Simulation summary

Crystal & Method & Depth of the first electron [eV] & Relaxation energy of the first electron [eV] \\
\hline
Al–V$_O$ pair (threefold O site) in polar-phase HfO$_2$ for Δμ(O) = −4 eV & VASP (PBEsol, Makov-Payne) & 1.19 & 1.03 \\